Calculated properties

| compound | symmetry | method | result |
|---|---|---|---|
| MgGa8Al2 | No. 2 | DFT-r2SCAN | resistivity times mean free path along worst axis 9.66 ×10⁻¹⁶ Ω m² |
| Pb4ScTa3O13 | No. 160 | DFT-r2SCAN | energy above hull 0.0 meV/atom; cohesive energy 6.20 eV/atom; density 8.98 g/cm³; formation energy with spin-orbit coupling -2.512 eV/atom |
| RaCoIO6 | No. 149 | DFT-r2SCAN | quadrupole coupling size (O) 7.85 MHz; highest NQR line (O) 2.15 MHz |
| double perovskite Ba2LuReO6 | - | DFT-r2SCAN | states at the Fermi level per eV per atom of its element (Ba 5d) 0.078; states at the Fermi level per eV per atom of its element (Lu 5d) 0.086; states at the Fermi level per eV per atom of its element (Lu 4f) 0.015; states at the Fermi level per eV per atom of its element (Re 5d) 2.43; states at the Fermi level per eV per atom of its element (O 2p) 0.24 |